With r2SCAN+rVV10 on rev-vdW-DF2 geometries, we obtain for an ordered monolayer of the alkyne C8H6 (R-C≡CH → RCC* + ½ H2, R = phenyl) on bare Pt(111) surface (molecular coverage 3.75 nm⁻², 1 per periodic cell) (remark: this kind of calculation missed its lab check; such changes were mostly too negative) a work-function modification Δϕ due to the coating of -2.45 eV.